Simulation summary

DFT-r2SCAN predicts that Cs2Li4MoO6 (P-3m1) has an electron band mass of 1.40 m_0.

DFT-HSE06 predicts that BTe (Fmm2) (applied [010]–[100] shear of +3.38%) (remark: doubtful) has an electron band mass of 0.36 m_0.

DFT-PBEsol predicts that intermetallic Hf$_4$Fe$_3$Ir (P4/mmm) (remark: doubtful) has a spin polarization around the Fermi energy of 57.83 %.

rev-vdW-DF2 gives the platinum silicide PtSi$_2$ (Pnnm) (in the PtGe$_2$ lattice) a Debye temperature from elastic constants of 326.4 K.

LAK predicts that Ti2TaIr (Ama2) (remark: doubtful: it includes the strain energy of another functional's geometry) has an E$_f$ of -0.6 eV/atom.

DFT-HSE06 gives O$_2$Sc$_2$Se (P$\bar{3}$m1) (in the Tm$_2$O$_2$Se lattice) a calculated bandgap energy of 1.8 eV.

SevenNet-0 (machine-learned potential) gives RuNi3Ti3Al (R3m) an E$_f$ of -0.5 eV/atom.

DFT-HSE06 gives intermetallic Pd$_4$Mg$_3$Al (P4/mmm) (P4/mmm ordering, 33% unlike pairs) a calculated bandgap energy of 0.0 eV.

HSE06+D3 predicts that SSe$_3$Si$_2$ (Cm) has a cell parameter a of 11.92 Å, a cell parameter along the b axis of 5.768 Å, a lattice parameter c of 5.797 Å, a mass density of 3.090 g/cm^3 and an average distance from each atom to its closest neighbor of 2.203 Å.

DFT-PBEsol predicts that MoRuCoAl (Pmmm) has a softest optical mode frequency at q = 0 (negative if unstable) of 118.0 1/cm.

DFT-r2SCAN gives the cesium rhenium fluoride Cs$_2$ReF$_6$ (P$\bar{3}$m1) (+1.5% (0001) biaxial strain) a largest local spin magnetic moment μ$_{spin}$ of 2.569 μB, a strain energy E$_s$ of 0.773 meV atom⁻¹ and a mean biaxial stress (tension positive) of 0.694 GPa.

r2SCAN+rVV10 predicts that the ruthenium cobalt nickel silicide RuCo$_2$Ni$_2$Si$_{10}$ (R3m) (under 3 GPa) has a DOS within ~0.4 eV of E$_F$ of 0.249 states/eV per atom.

DFT-r2SCAN gives intermetallic Ti$_4$VSn$_3$ (I4/mmm) a DOS within ~0.2 eV of E$_F$ of 0.663 states/eV per atom, a spin polarization around the Fermi energy of 14.13 %, a shear modulus (VRH average) of 45.63 GPa, a Young's modulus (Voigt–Reuss–Hill average) of 120.1 GPa, a single-crystal elastic constant C11 of 143.0 GPa and a single-crystal elastic constant C12 of 116.9 GPa.

TPSSh gives AlI2Br (C2/m) a calculated minimum direct energy gap of 4.360 eV.

PBEsol+D3(BJ) gives LiGaCl3Br (P1) (remark: doubtful) a hole conductivity effective mass (directional harmonic mean) of 3.256 m_0.

DFT-PBEsol gives intermetallic LaNiBi$_2$ (P4/nmm) a softest optical mode frequency at q = 0 (negative if unstable) of -45.23 1/cm.

LDA+SOC predicts that Sb$_4$Te$_3$ (R$\bar{3}$m) (-1.5% [11$\bar{2}$0] uniaxial strain) has a strain energy E$_s$ of 1.050 meV atom⁻¹ and a σ (uniaxial, tension positive) of -0.725 GPa.

MACE-MPA-0 (machine-learned potential) gives Ba3Ga2Ge2 (Immm) (-2.4% biaxial strain in the (001) plane) a strain energy E$_s$ of 7.780 meV atom⁻¹ and a mean biaxial stress (tension positive) of -1.691 GPa.

DFT-PBEsol predicts that intermetallic CsNa$_2$Bi (Fm$\bar{3}$m) (in the CsNa$_2$Sb lattice) (remark: doubtful: the gap is so narrow that the bands may be inverted) has a hole conductivity effective mass (directional harmonic mean) of 0.077 m_0.

SevenNet-l3i5 (machine-learned potential) gives TiCrIr₆ (P4/mmm) a mean atomic volume of 14 A^3/atom.

DFT-PBEsol predicts that BrCl$_2$Li$_2$Rb (Immm) (+1.6% [010] uniaxial strain, lateral dimensions fixed) has a calculated bandgap energy of 4.8 eV.

DFT-r2SCAN gives intermetallic Fe$_6$Mg$_2$SnPb$_3$ (Imm2) (under 9 GPa) a DOS within ~0.4 eV of E$_F$ of 0.616 states/eV per atom, a spin polarization around the Fermi energy of -49.97 % and a largest local spin magnetic moment μ$_{spin}$ of 2.542 μB.

SevenNet-0 (machine-learned potential) gives SrBF5 (Pmn21) a K$_0$ of 47 GPa.

SevenNet-0 (machine-learned potential) predicts that intermetallic Rh$_2$Ni (C2/m) has an E$_f$ of 0.0 eV/atom.